First-principles data

Compound	Case	Method	Remark	Result
hexagonal NbAu2 (10-10) deposited on SnSe (100) (Pnma)	-	r2SCAN+rVV10	this method failed a lab check: work of separation	work of separation 2.24 J/m²
Ag(001) on BaSO4(001) (baryte structure)	-	r2SCAN+rVV10	-	spacing 2.33 Å
P substituting for Ge or Si at the CoSi2(001)/Si0.5Ge0.5(001) interface	at a coverage of 1.62 × 10¹⁴ atoms cm⁻²	hybrid DFT (HSE06)	the contact is strongly strained; an idealized interface; the same calculation in r2SCAN failed its lab check	energy relative to the main interface site (in place of Ge, in the interior of Si0.5Ge0.5) 1.23 eV; energy relative to the main interface site (in place of Si, in the third atomic layer of Si0.5Ge0.5) 0.87 eV; energy relative to the main interface site (in place of Si, in the first atomic layer of CoSi2) 0.00 eV; energy relative to the main interface site (in place of Si, in the interior of CoSi2) 0.47 eV
substitutional Bi on the Si site at the GaP/Si(001) interface	at a coverage of 1.69 × 10¹⁴ atoms cm⁻²	DFT (r2SCAN)	-	energy relative to the main interface site (in place of Si, in the interior of Si) -0.05 eV; energy relative to the main interface site (in place of Si, in the seventh atomic layer of Si) -0.05 eV; energy relative to the main interface site (in place of Si, in the third atomic layer of Si) 0.00 eV; energy relative to the main interface site (in place of Si, in the second atomic layer of Si) 0.00 eV; energy relative to the main interface site (in place of Si, in the first atomic layer of Si) 0.26 eV
tetragonal Ti5Te4 (110) deposited on NaCl-type NaH (100)	-	r2SCAN+rVV10	-	shortest distance across 1.90 Å; interface dipole 1.41 eV
TiN contact to CdSe (000-1)	-	DFT (r2SCAN)	-	interface energy 1.40 J/m²
hexagonal Sr (0001) deposited on tetragonal Cu2CdSiTe4 (110)	-	r2SCAN+rVV10	this method failed a lab check: work of separation	work of separation 1.67 J/m²
Rh in contact with a-HfSiO4	-	DFT (r2SCAN)	a learned potential made the glass	work function of the parted electrode 4.758 eV; unrelaxed work of separation 0.957 J/m²
N substituting for Si at the NiSi(100)/Si(111) interface	at a coverage of 1.3 × 10¹⁴ atoms cm⁻²	DFT (r2SCAN)	another sort of site lies lower; an idealized interface; this method failed its lab check	electron barrier 0.29 eV; hole barrier 0.48 eV
Im-3m V(111) on P-6m2 InSe(0001)	-	r2SCAN+rVV10	this method failed a lab check: work of separation	work of separation 2.76 J/m²
orthorhombic V3B4 (001) deposited on rhombohedral KBrO3 (11-20)	-	r2SCAN+rVV10	this method failed a lab check: work of separation	work of separation 5.16 J/m²
rhombohedral Bi (0001) deposited on hexagonal WSe2 (0001)	-	r2SCAN+rVV10	-	shortest distance across 3.52 Å; interface dipole -0.13 eV
ScCo contact to diamond (110)	-	DFT (r2SCAN)	-	interface energy 3.52 J/m²
cubic ScAl3 (100) deposited on orthorhombic InBr (010)	-	r2SCAN+rVV10	this method failed a lab check: work of separation	work of separation 0.67 J/m²
MoSeTe on MoSe2	-	r2SCAN+rVV10 with HSE06 band edges	this method failed a lab check: barrier for holes	hole barrier from the lower sheet into the upper -0.567 eV
face-centered cubic Rh (110) deposited on monoclinic ZnAs2 (100)	-	r2SCAN+rVV10	this method failed a lab check: work of separation	work of separation 3.17 J/m²